bismuth tin oxide (Bi12SnO20) in I23, Cr dopant on a Bi site | r2SCAN, against HSE06's band edges | defect donor level below the conduction band edge: 1.66 eV | defect acceptor level above the valence band edge: 2.81 eV | depth of the defect's deepest level from the nearer band edge: 1.66 eV
intermetallic Fe4Co(103) slab in I4/mmm | r2SCAN | E_surf: 2.71 J/m^2
Rb2SeHI in P21/m, Br dopant on a Se site | the study of a defect in HSE06 (with r2SCAN+rVV10's lattice and size correction) | defect acceptor charge transition level (CTL) relative to EV from the HSE06 hybrid functional: 2.32 eV | ionisation energy of the defect's deepest level with respect to the nearer band edge (HSE06): 1.87 eV | HSE06 donor transition level of the dopant below the conduction-band minimum: 1.87 eV
strontium calcium phosphide (SrCa2P2) in P-3m1 | r2SCAN | shear elastic modulus: 25 GPa | Young's modulus: 63 GPa
orthorhombic antimony selenide | an optimally tuned hybrid (PBE-based) | tuned amount of Fock exchange in the short range: 23.3 % | WF spread Ω for the orbital used to tune the hybrid: 3.35 Å²
intermetallic UNi4Zn in F-43m | r2SCAN | calculated energy gap: 0.00 eV
intermetallic YZr2Sn in Cmcm | PBEsol | B0: 81 GPa
Ca3MgTe4 in Cmmm | an optimally tuned hybrid with spin-orbit coupling | calculated energy gap: 2.49 eV